DFT results

GdAg<sub>2</sub> (I4/mmm, No. 139) by r2SCAN meta-GGA → cohesive energy (E<sub>c</sub>) 3.50 eV per atom
layered perovskite distrontium ruthenate by r2SCAN meta-GGA → cohesive energy (E<sub>c</sub>) 5.39 eV per atom
LiEuPSe<sub>4</sub> (Ama2, No. 40) by r²SCAN+rVV10 → cohesive energy (E<sub>c</sub>) 3.67 eV per atom
CeWO4Cl (Pc) by r2SCAN meta-GGA → cohesive energy (E<sub>c</sub>) 6.36 eV per atom
Ba<sub>6</sub>Ge<sub>25</sub> (P4<sub>1</sub>32, No. 213) by r²SCAN+rVV10 → cohesive energy (E<sub>c</sub>) 4.05 eV per atom
YAuGe (P6<sub>3</sub>mc, No. 186) by r²SCAN+rVV10 → cohesive energy (E<sub>c</sub>) 5.00 eV per atom
LaIr2 (Fd-3m) by r2SCAN meta-GGA → cohesive energy (E<sub>c</sub>) 6.84 eV per atom
seligmannite PbCuAsS<sub>3</sub> by r2SCAN meta-GGA → cohesive energy (E<sub>c</sub>) 3.46 eV per atom
spinel cadmium chromium sulfide (Fd-3m, No. 227) by r2SCAN meta-GGA → cohesive energy (E<sub>c</sub>) 3.85 eV per atom
rock-salt titanium carbide (Fm-3m, No. 225) by r2SCAN meta-GGA → cohesive energy (E<sub>c</sub>) 7.13 eV per atom [expt.: cohesive energy = 7.3 eV per atom (rock salt)]
cubic uranium nitride by r2SCAN meta-GGA → cohesive energy (E<sub>c</sub>) 6.64 eV per atom [expt.: cohesive energy = 1286 kJ/mol, or 6.664 eV per atom (heats of formation)]
rhombohedral antimony triiodide, r2SCAN+rVV10 optimized structure by diffusion Monte Carlo → cohesive energy (E<sub>c</sub>) 1.96 eV per atom [expt.: cohesive energy = 1.73 eV per atom (heats of formation)]
Ni2TaAl (Fm-3m) by r²SCAN+rVV10 → cohesive energy (E<sub>c</sub>) 5.95 eV per atom
hexagonal rhenium diboride (P6<sub>3</sub>/mmc, No. 194) by r²SCAN+rVV10 → cohesive energy (E<sub>c</sub>) 7.33 eV per atom
cubic perovskite potassium magnesium fluoride by r2SCAN meta-GGA → cohesive energy (E<sub>c</sub>) 4.62 eV per atom
trogtalite (cobalt diselenide) by r2SCAN meta-GGA → cohesive energy (E<sub>c</sub>) 3.58 eV per atom
Fe<sub>2</sub>MnGa (Fm-3m, No. 225), geometry optimized with r2SCAN by RPA → cohesive energy (E<sub>c</sub>) 3.51 eV per atom
Ba2B6O9(OH)4 (P21) by r2SCAN meta-GGA → cohesive energy (E<sub>c</sub>) 5.94 eV per atom
monoclinic copper germanium sulfide by r²SCAN+rVV10 → cohesive energy (E<sub>c</sub>) 4.01 eV per atom
manganese bromide (P-3m1, No. 164) by r²SCAN+rVV10 → cohesive energy (E<sub>c</sub>) 3.36 eV per atom [expt.: cohesive energy = 209.4 kcal/mol (experimental atomization energy per formula unit)]
α-alane, geometry optimized with r2SCAN by RPA → cohesive energy (E<sub>c</sub>) 2.64 eV per atom [expt.: cohesive energy = 2.67 eV per atom]
RbCuZrS<sub>3</sub> (Cmcm, No. 63) by r²SCAN+rVV10 → cohesive energy (E<sub>c</sub>) 4.87 eV per atom
L12 CrPt3 (Pm-3m) by r2SCAN meta-GGA → cohesive energy (E<sub>c</sub>) 5.45 eV per atom
Heusler Mn<sub>2</sub>VGa (Fm-3m, No. 225) by r2SCAN meta-GGA → cohesive energy (E<sub>c</sub>) 3.80 eV per atom
BaTi5O11 (P21/c) by r²SCAN+rVV10 → cohesive energy (E<sub>c</sub>) 6.85 eV per atom